When the reaction HfCp(NMe2)3 → C11H22HfN3* + H* (by C-H scission; HfCp(NMe2)3 = (cyclopentadienyl)tris(dimethylamido)hafnium) at a full inhibitor layer of acetic acid (bound by AcOH → C2H3O2* + ½ H2; 7.4 per nm²), less one molecule per cell, on bare (110) face of tungsten (1.48 nm² slab cell, gas phase at 10 Pa) is calculated with transition-state theory on optB88-vdW//r2SCAN+rVV10 (remark: not checked against measurements; with estimated vibrations), the Arrhenius activation energy for reaction from the adsorbed state (250 °C) is 2.30 eV, the log k (base 10, k in s⁻¹) for the surface reaction from the adsorbed state at 250 °C is -13.9 and the log10 of the reactive sticking coefficient at 250 °C is -27.7.
When the reaction O-H* + Ru(acac)3 → O-Ru(acac)2* + Hacac (Ru(acac)3 = tris(acetylacetonato)ruthenium) at a full inhibitor layer of (dimethylamino)trimethylsilane (bound by SiMe3(NMe2) + H* → SiC3H9* + C2H7N; 2.8 per nm²) on amorphous SiO2 with 4.1 OH per nm² (1.45 nm² cell, gas at 10 Pa) is calculated with transition-state theory on optB88-vdW//r2SCAN+rVV10 (remark: not checked against measurements; crowded by its periodic images; from a constrained structure, not a true saddle; one patch of a glass that a learned potential made; the slab has a lower form; with estimated vibrations), the Arrhenius activation energy for reaction from the adsorbed state (250 °C) is 3.83 eV and the log k (base 10, k in s⁻¹) for the surface reaction from the adsorbed state at 250 °C is -26.4.
When the reaction Ru(PhEt)(Et-chd) → Ru(PhEt)* + Et-chd* (Ru(PhEt)(Et-chd) = (1-ethyl-1,4-cyclohexadiene)(ethylbenzene)ruthenium) at a full inhibitor layer of 3-hexyne (bound by hexyne → C6H9* + ½ H2; 2.8 per nm²), less one molecule per cell, on bare TiN(100) (1.78 nm² cell, gas at 10 Pa) is calculated with transition-state theory on optB88-vdW//r2SCAN+rVV10 (remark: not checked against measurements; a spectator ligand has slipped on or left its metal; from a constrained structure, not a true saddle; with estimated vibrations), the Arrhenius activation energy for reaction from the adsorbed state (250 °C) is 2.14 eV, the log k (base 10, k in s⁻¹) for the surface reaction from the adsorbed state at 250 °C is -6.7, the log kb (base 10, backward reaction, s⁻¹) at 250 °C is -12.2 and the log10 of the reactive sticking coefficient at 250 °C is -15.1.
We ran transition-state theory on rev-vdW-DF2//r2SCAN+rVV10 on the reaction C2H3O2* + H2 → AcOH + H* at a full inhibitor layer of acetic acid (bound by AcOH + OH* → C2H3O2* + H2O; 6.7 per nm²) on a-HfO2 (6.7 OH/nm²) (1.19 nm² slab cell, gas phase at 10 Pa) (remark: r2SCAN+rVV10 missed its lab check on layers' densities and losses; an approximate top, which may be no true saddle; an unconfirmed saddle; one patch of a glass that a learned potential made; with estimated vibrations) and found that its Arrhenius activation energy for reaction from the adsorbed state (250 °C) is 2.04 eV, its log k (base 10, k in s⁻¹) for the surface reaction from the adsorbed state at 250 °C is -8.1, its log kb (base 10, backward reaction, s⁻¹) at 250 °C is 11.5 and its log10 of the reactive sticking coefficient at 250 °C is -20.6.
We ran transition-state theory on optB88-vdW//r2SCAN+rVV10 on the reaction Ru(tmm)(CO)3 → Ru(tmm)(CO)2* + CO* (Ru(tmm)(CO)3 = tricarbonyl(trimethylenemethane)ruthenium) at a full inhibitor layer of butylphosphonic acid (bound by BuPO3H2 → PC4H10O3* + ½ H2; 5.7 per nm²) on bare (0001) face of ruthenium (1.57 nm² slab cell, gas phase at 10 Pa) (remark: not checked against measurements; a structure isn't fully relaxed; a surface atom is drawn up, over an unknown barrier; from a constrained structure, not a true saddle; other bonds change too; the reference layer relaxed to a lower form; with estimated vibrations) and found that its Arrhenius activation energy for reaction from the adsorbed state (250 °C) is 5.51 eV, its log k (base 10, k in s⁻¹) for the surface reaction from the adsorbed state at 250 °C is -40.6 and its log10 of the reactive sticking coefficient at 250 °C is -53.1.
We ran transition-state theory on HSE06-D3(BJ)//r2SCAN+rVV10 on the reaction N-H* + SiMe3(NEt2) → N-SiMe3* + HNEt2 (SiMe3(NEt2) = (diethylamino)trimethylsilane) on NH2/NH-terminated amorphous Si3N4 (4.3 NH2/nm², 4.3 NH/nm²) (1.16 nm² slab cell, gas phase at 10 Pa) (remark: r2SCAN+rVV10 missed its lab check on sticking probabilities; its edge-sharing tetrahedra may be unusually reactive; one patch of a glass that a learned potential made; the slab has a lower form) and found that its Arrhenius activation energy for reaction from the adsorbed state (250 °C) is 1.48 eV, its log k (base 10, k in s⁻¹) for the surface reaction from the adsorbed state at 250 °C is -3.5, its log kb (base 10, backward reaction, s⁻¹) at 250 °C is -6.2 and its log10 of the reactive sticking coefficient at 250 °C is -14.3.
When the reaction C5H13O3Si* + H2O → C5H14O3Si + OH* at a full inhibitor layer of trimethoxy(propyl)silane (bound by Si(nPr)(OMe)3 + H* → SiC5H13O2* + CH4O; 2.0 per nm²) on a-TiO2 (4.1 OH/nm²) (1.46 nm² slab cell, gas phase at 10 Pa) is calculated with transition-state theory on rev-vdW-DF2//r2SCAN+rVV10 (remark: r2SCAN+rVV10 missed its lab check on layers' densities and losses; one patch of a glass that a learned potential made; the reference surface relaxed to a lower form; with estimated vibrations), the Arrhenius activation energy for reaction from the adsorbed state (250 °C) is 1.13 eV, the log k (base 10, k in s⁻¹) for the surface reaction from the adsorbed state at 250 °C is 1.8, the log kb (base 10, backward reaction, s⁻¹) at 250 °C is 11.0, the Arrhenius-form activation energy for release of the gaseous product from the surface at 250 °C is 0.91 eV, the lg(k_des/s⁻¹) for gaseous product desorption, T = 250 °C is 10.7 and the log10 of the reactive sticking coefficient at 250 °C is -8.7.
We ran transition-state theory on HSE06-D3(BJ)//r2SCAN+rVV10 on the reaction O-H* + Ru(tmm)(CO)3 → O-Ru(CO)3(tmm·H)* (Ru(tmm)(CO)3 = tricarbonyl(trimethylenemethane)ruthenium) at a full inhibitor layer of butylphosphonic acid (bound by BuPO3H2 + OH* → PC4H10O3* + H2O; 1.4 per nm²), less one molecule per cell, on amorphous WO3, OH coverage 4.1 nm⁻² (native WOx model) (1.46 nm² slab cell, gas phase at 10 Pa) (remark: not checked against measurements; from a constrained structure, not a true saddle; one patch of a glass that a learned potential made; with estimated vibrations) and found that its Arrhenius activation energy for reaction from the adsorbed state (250 °C) is 0.69 eV, its log k (base 10, k in s⁻¹) for the surface reaction from the adsorbed state at 250 °C is 6.3, its log kb (base 10, backward reaction, s⁻¹) at 250 °C is 1.7 and its log₁₀ of the forward reaction rate per surface site (s⁻¹) at 250 °C, back reaction ignored is 0.1.
We ran transition-state theory on optB88-vdW//r2SCAN+rVV10 on the reaction hexyne → C6H9* + H* (by C-H scission; hexyne = 3-hexyne) on bare (111) face of copper (0.88 nm² slab cell, gas phase at 10 Pa) (remark: r2SCAN+rVV10 missed its lab check on sticking probabilities) and found that its Arrhenius activation energy for reaction from the adsorbed state (250 °C) is 1.15 eV, its log k (base 10, k in s⁻¹) for the surface reaction from the adsorbed state at 250 °C is 2.6, its log kb (base 10, backward reaction, s⁻¹) at 250 °C is 7.4 and its log10 of the reactive sticking coefficient at 250 °C is -3.4.
When the reaction C5H7O2* + H2O → Hacac + OH* at a full inhibitor layer of acetylacetone (enol) (bound by Hacac → C5H7O2* + ½ H2; 3.3 per nm²) on bare (110) face of molybdenum (1.54 nm² slab cell, gas phase at 10 Pa) is calculated with transition-state theory on optB88-vdW//r2SCAN+rVV10 (remark: r2SCAN+rVV10 missed its lab check on layers' densities and losses; a higher saddle may lie on the way; includes a rearrangement of the surface; the reference surface relaxed to a lower form; with estimated vibrations), the Arrhenius activation energy for reaction from the adsorbed state (250 °C) is 0.66 eV and the log k (base 10, k in s⁻¹) for the surface reaction from the adsorbed state at 250 °C is 7.0.
When the reaction F* + HfCl4 → Cl* + HfFCl3 on a-Al2O3 with 7.2 F/nm² (1.11 nm² slab cell, gas phase at 10 Pa) is calculated with transition-state theory on r2SCAN+rVV10 (remark: this method missed its lab check on sticking probabilities; a higher saddle may lie on the way; a lower path may exist; includes a rearrangement of the surface; one patch of a glass that a learned potential made; other bonds change too; the saddle may be that of another motion; the slab has a lower form; with estimated vibrations), the Arrhenius activation energy for reaction from the adsorbed state (250 °C) is 0.90 eV, the log10 A (s⁻¹), reaction from the adsorbed state, 250 °C is 13.0 and the log k (base 10, k in s⁻¹) for the surface reaction from the adsorbed state at 250 °C is 4.3.
We ran transition-state theory on r2SCAN+rVV10 on the reaction O-H* + MoO2Cl2 → O-MoO2Cl* + HCl at a full inhibitor layer of (dimethylamino)trimethylsilane (bound by SiMe3(NMe2) + H* → SiC3H9* + C2H7N; 2.5 per nm²) on a-Si2N2O with mixed termination (1.7 NH2 + 3.4 OH + 3.4 NH per nm²) (1.18 nm² slab cell, gas phase at 10 Pa) (remark: not checked against measurements; its edge-sharing tetrahedra may be unusually reactive; one patch of a glass that a learned potential made; the slab has a lower form; with estimated vibrations) and found that its Arrhenius activation energy for reaction from the adsorbed state (400 °C) is 1.19 eV, its log10 A (s⁻¹), reaction from the adsorbed state, 400 °C is 11.1, its log k (base 10, k in s⁻¹) for the surface reaction from the adsorbed state at 400 °C is 2.2, its log kb (base 10, backward reaction, s⁻¹) at 400 °C is 12.0 and its log10 of the reactive sticking coefficient at 400 °C is -11.9.